Bi2PbO4Br2 [Ccce] by HSE06 -> calculated minimum vertical gap between the valence and conduction bands 1.91 eV